Calculated properties

## MgSc<sub>2</sub>InN (P4/mmm, no. 123), neutral Sc antisite on the Mg site (ScMg), 30 atoms per supercell
r2SCAN results
near-Fermi-level density of states (DOS, window half-width ≈ 0.4 eV): 0.245 states/eV per atom

## Mo<sub>3</sub>C<sub>2</sub>Si (P6<sub>3</sub>/mmc, no. 194), W-on-Mo substitution (WMo) (6-fold site), 1/24 substitution
HSE06 results
remark: doubtful: the cells may differ in a second way, such as a distortion that only some of them made, so their differences needn't come from the stated change
near-Fermi-level density of states (DOS, window half-width ≈ 0.4 eV): 0.487 states/eV per atom

## L12 CrPt<sub>3</sub>, Nb-on-Cr substitution (NbCr), 1/8 substitution
PBEsol results
near-Fermi-level density of states (DOS, window half-width ≈ 0.4 eV): 1.004 states/eV per atom
DOS spin polarization near E<sub>F</sub>: 59.81 %
highest spin magnetic moment among all atomic sites: 2.887 μB

## Nb<sub>5</sub>Al<sub>3</sub> (I4/mcm, no. 140)
r²SCAN+D3(BJ)-ATM results
near-Fermi-level density of states (DOS, window half-width ≈ 0.4 eV): 0.676 states/eV per atom

## LaIrAl6 (P4/mmm), Ge substituting for Al (9-fold site), 1 in 24
HSE06 results
near-Fermi-level density of states (DOS, window half-width ≈ 0.4 eV): 0.265 states/eV per atom

## Ni<sub>3</sub>AuO (Pm-3m, no. 221), Ga-on-Au substitution (GaAu), 1/7 substitution
r²SCAN+rVV10 results
near-Fermi-level density of states (DOS, window half-width ≈ 0.4 eV): 0.965 states/eV per atom

## YNbSn (P4/nmm, no. 129)
HSE06 results
near-Fermi-level density of states (DOS, window half-width ≈ 0.4 eV): 0.670 states/eV per atom

## cubic BaMoO<sub>3</sub>, Se-on-Mo substitution (SeMo), with 12.5% selenium
HSE06 results
near-Fermi-level density of states (DOS, window half-width ≈ 0.4 eV): 0.262 states/eV per atom

## TiCuAl<sub>2</sub> (R-3m, no. 166), Zn-on-Cu substitution (ZnCu) (next to 6 Cu and 6 Ti), 1/8 substitution
SG4 results
remark: doubtful: the average over energy may be far from the value at the Fermi level itself, and can even change the other way
near-Fermi-level density of states (DOS, window half-width ≈ 0.4 eV): 0.749 states/eV per atom

## PtAgBi<sub>6</sub> (R-3, no. 148), Au-on-Ag substitution (AuAg), 1/4 substitution
r²SCAN+SOC results
remark: doubtful
near-Fermi-level density of states (DOS, window half-width ≈ 0.4 eV): 0.508 states/eV per atom

## TaAlB (C2/c, no. 15)
MS0 results
near-Fermi-level density of states (DOS, window half-width ≈ 0.4 eV): 0.343 states/eV per atom

## InSb<sub>4</sub>Te<sub>7</sub> (P-3m1, no. 164)
LDA results
near-Fermi-level density of states (DOS, window half-width ≈ 0.4 eV): 0.262 states/eV per atom

## Al4N2PAs (R3m), Hg substituting for Al (site 4 of 4), 1 in 16
HSE06 results
near-Fermi-level density of states (DOS, window half-width ≈ 0.4 eV): 0.073 states/eV per atom

## Rh<sub>6</sub>NiPt (Cmmm, no. 65)
HSE06 results
near-Fermi-level density of states (DOS, window half-width ≈ 0.4 eV): 0.747 states/eV per atom
DOS spin polarization near E<sub>F</sub>: 5.51 %
highest spin magnetic moment among all atomic sites: 1.433 μB

## Sn<sub>5</sub>Se<sub>6</sub> (C2/m, no. 12), In-on-Sn substitution (InSn) (site 3 of 3), with 20% indium
r2SCAN results
near-Fermi-level density of states (DOS, window half-width ≈ 0.4 eV): 0.325 states/eV per atom

## SrCa<sub>2</sub>YPd (P4/mmm, no. 123), neutral interstitial Sr (Sr<sub>i</sub>), 30 atoms per supercell
r²SCAN+SOC results
near-Fermi-level density of states (DOS, window half-width ≈ 0.4 eV): 0.978 states/eV per atom

## Ni<sub>3</sub>Sn<sub>2</sub> (C2/m, no. 12), Al-on-Sn substitution (AlSn) (6-fold site), 1/12 substitution
AM05 results
near-Fermi-level density of states (DOS, window half-width ≈ 0.4 eV): 0.550 states/eV per atom

## Sc4Ru2GaSn (R-3m), neutral Sn vacancy, 32-atom cell
PBEsol results
near-Fermi-level density of states (DOS, window half-width ≈ 0.4 eV): 0.557 states/eV per atom

## Ti<sub>8</sub>Al<sub>7</sub>Ge (Immm, no. 71), dopants close together
r²SCAN+SOC results
near-Fermi-level density of states (DOS, window half-width ≈ 0.4 eV): 0.741 states/eV per atom

## La<sub>6</sub>In<sub>2</sub>NO (Fm-3m, no. 225)
PBEsol results
near-Fermi-level density of states (DOS, window half-width ≈ 0.4 eV): 0.580 states/eV per atom

## Ag<sub>5</sub>Cu<sub>3</sub> (Pmm2, no. 25)
r2SCAN results
near-Fermi-level density of states (DOS, window half-width ≈ 0.4 eV): 0.270 states/eV per atom

## Mn<sub>2</sub>Ni<sub>3</sub>Si (P6<sub>3</sub>/mmc, no. 194)
SOGGA results
near-Fermi-level density of states (DOS, window half-width ≈ 0.4 eV): 0.705 states/eV per atom
DOS spin polarization near E<sub>F</sub>: -23.93 %
highest spin magnetic moment among all atomic sites: 3.419 μB

## Ti<sub>2</sub>InS (R3m, no. 160), B-on-S substitution (BS), 1/7 substitution
HSE06 results
near-Fermi-level density of states (DOS, window half-width ≈ 0.4 eV): 0.488 states/eV per atom

## NpSi<sub>2</sub> (neptunium disilicide) (C2/c, no. 15)
HSE06 results
near-Fermi-level density of states (DOS, window half-width ≈ 0.4 eV): 0.473 states/eV per atom
highest spin magnetic moment among all atomic sites: 3.687 μB

## TiPt<sub>8</sub> (I4/mmm, no. 139)
r²SCAN+SOC results
near-Fermi-level density of states (DOS, window half-width ≈ 0.4 eV): 0.819 states/eV per atom

## MgScGa (P31m, no. 157), neutral Ga vacancy (VGa) (next to 6 Mg and 3 Sc), 27 atoms per supercell
LDA results
near-Fermi-level density of states (DOS, window half-width ≈ 0.4 eV): 0.535 states/eV per atom

## BaNi<sub>3</sub> (P6<sub>3</sub>/mmc, no. 194), La-on-Ba substitution (LaBa), 1/8 substitution
HSEsol results
near-Fermi-level density of states (DOS, window half-width ≈ 0.4 eV): 0.542 states/eV per atom

## TaPd<sub>2</sub> (Immm, no. 71), Mg-on-Pd substitution (MgPd), 1/18 substitution
PBEsol results
near-Fermi-level density of states (DOS, window half-width ≈ 0.4 eV): 0.567 states/eV per atom

## Sr<sub>5</sub>Au<sub>2</sub>Sn<sub>5</sub> (C2/m, no. 12)
PBEsol results
near-Fermi-level density of states (DOS, window half-width ≈ 0.4 eV): 0.525 states/eV per atom

## Ag<sub>7</sub>Cu<sub>2</sub> (R-3, no. 148), neutral interstitial Cu (Cu<sub>i</sub>), 36 atoms per supercell
LDA results
remark: doubtful
near-Fermi-level density of states (DOS, window half-width ≈ 0.4 eV): 0.247 states/eV per atom

## Cr<sub>5</sub>P<sub>4</sub> (I4/m, no. 87), Mo-on-Cr substitution (MoCr) (12-fold site), 1/15 substitution
r²SCAN-L results
near-Fermi-level density of states (DOS, window half-width ≈ 0.4 eV): 0.572 states/eV per atom

## La<sub>4</sub>Ni<sub>3</sub>O<sub>8</sub> (La-438) (I4/mmm, no. 139), Ti-on-Ni substitution (TiNi) (site 1 of 2), 1/6 substitution
HSE03 results
near-Fermi-level density of states (DOS, window half-width ≈ 0.4 eV): 0.026 states/eV per atom
DOS spin polarization near E<sub>F</sub>: 53.83 %
total spin moment m<sub>s</sub> of the cell: 6 μB
highest spin magnetic moment among all atomic sites: 1.286 μB